r²SCAN run on Pt3Cu8 [C2/m], Co_Pt center (next to 11 Cu and 1 Pt), 1 in every 9 substituted finished: substitution energy = 0.91 eV
r2SCAN+rVV10 run on BaCoGa6 [P4/mmm], Cu_Co center, 1 in every 4 substituted finished: substitution energy = -0.47 eV